Computed values

With r2SCAN, we obtain for a (12-1)-oriented CrP2O7 surface (P21) (remark: may be polar) a surface energy σ of 0.83 J/m^2.
Calculations on the (02-21) surface of AgAu (R-3m) with r2SCAN yield a surface energy σ of 0.99 J/m^2.